Simulation summary

According to r2SCAN, Mg3Ir2PtIn3 [P-62m] (remark: metallic, and in good metals electrons carry most of the heat) has a bulk/shear modulus ratio of 2.62, a compressional wave velocity of 4.13 km s⁻¹, a transverse sound velocity of 2.08 km s⁻¹, a Debye sound velocity v_D of 2.33 km s⁻¹, a Debye temperature of 266 K and a minimum lattice contribution to the thermal conductivity of 0.68 W/mK.

According to r2SCAN, Ba2Zn5Al3 [No. 115] (remark: metallic, and in good metals electrons carry most of the heat) has a bulk/shear modulus ratio of 2.05, a compressional wave velocity of 4.07 km s⁻¹, a transverse sound velocity of 2.21 km s⁻¹, a Debye sound velocity v_D of 2.46 km s⁻¹, a Debye temperature of 260 K and a minimum lattice contribution to the thermal conductivity of 0.59 W/mK.

At the r2SCAN level, SrPt2GaSi [No. 129] (remark: metallic, and in good metals electrons carry most of the heat) shows a bulk/shear modulus ratio of 3.94, a compressional wave velocity of 3.97 km s⁻¹, a transverse sound velocity of 1.73 km s⁻¹, a Debye sound velocity v_D of 1.95 km s⁻¹, a Debye temperature of 218 K and a minimum lattice contribution to the thermal conductivity of 0.58 W/mK.

According to r2SCAN, BaEr2S4 [Pnma] has a bulk/shear modulus ratio of 1.82, a compressional wave velocity of 4.54 km s⁻¹, a transverse sound velocity of 2.56 km s⁻¹, a Debye sound velocity v_D of 2.85 km s⁻¹, a Debye temperature of 289 K and a minimum lattice contribution to the thermal conductivity of 0.63 W/mK.

At the r2SCAN+rVV10 level, BaSr3Pt [No. 36] (remark: metallic, and in good metals electrons carry most of the heat) shows a bulk/shear modulus ratio of 1.75, a compressional wave velocity of 2.53 km s⁻¹, a transverse sound velocity of 1.44 km s⁻¹, a Debye sound velocity v_D of 1.60 km s⁻¹, a Debye temperature of 133 K and a minimum lattice contribution to the thermal conductivity of 0.23 W/mK.

At the r2SCAN+U level, FeSn2V3(PO4)6 [P1] shows a bulk/shear modulus ratio of 1.06, a compressional wave velocity of 5.48 km s⁻¹, a transverse sound velocity of 3.54 km s⁻¹, a Debye sound velocity v_D of 3.89 km s⁻¹, a Debye temperature of 494 K and a minimum lattice contribution to the thermal conductivity of 1.3 W/mK.

According to r2SCAN+rVV10, Ba5LaSe6 [No. 12] (remark: metallic, and in good metals electrons carry most of the heat) has a bulk/shear modulus ratio of 1.76, a compressional wave velocity of 3.90 km s⁻¹, a transverse sound velocity of 2.22 km s⁻¹, a Debye sound velocity v_D of 2.47 km s⁻¹, a Debye temperature of 226 K and a minimum lattice contribution to the thermal conductivity of 0.44 W/mK.

At the r2SCAN level, BaSr2In9 [R-3m] (remark: metallic, and in good metals electrons carry most of the heat) shows a bulk/shear modulus ratio of 5.34, a compressional wave velocity of 2.77 km s⁻¹, a transverse sound velocity of 1.07 km s⁻¹, a Debye sound velocity v_D of 1.21 km s⁻¹, a Debye temperature of 117 K and a minimum lattice contribution to the thermal conductivity of 0.29 W/mK.

According to r2SCAN, SrMg4Pt [No. 51] (remark: metallic, and in good metals electrons carry most of the heat) has a bulk/shear modulus ratio of 1.82, a compressional wave velocity of 4.07 km s⁻¹, a transverse sound velocity of 2.29 km s⁻¹, a Debye sound velocity v_D of 2.55 km s⁻¹, a Debye temperature of 260 K and a minimum lattice contribution to the thermal conductivity of 0.57 W/mK.

According to r2SCAN+rVV10, C10H8Cl3N3OS [No. 2] has a bulk/shear modulus ratio of 2.21, a compressional wave velocity of 3.43 km s⁻¹, a transverse sound velocity of 1.82 km s⁻¹, a Debye sound velocity v_D of 2.04 km s⁻¹, a Debye temperature of 269 K and a minimum lattice contribution to the thermal conductivity of 0.78 W/mK.

At the r2SCAN+rVV10 level, Bi3SbAs4 [No. 221] (remark: metallic, and in good metals electrons carry most of the heat) shows a bulk/shear modulus ratio of 1.66, a compressional wave velocity of 3.95 km s⁻¹, a transverse sound velocity of 2.29 km s⁻¹, a Debye sound velocity v_D of 2.54 km s⁻¹, a Debye temperature of 255 K and a minimum lattice contribution to the thermal conductivity of 0.54 W/mK.

According to r2SCAN, Zr4Rh7Si6 [No. 229] (remark: metallic, and in good metals electrons carry most of the heat) has a bulk/shear modulus ratio of 1.90, a compressional wave velocity of 6.49 km s⁻¹, a transverse sound velocity of 3.61 km s⁻¹, a Debye sound velocity v_D of 4.02 km s⁻¹, a Debye temperature of 482 K and a minimum lattice contribution to the thermal conductivity of 1.2 W/mK.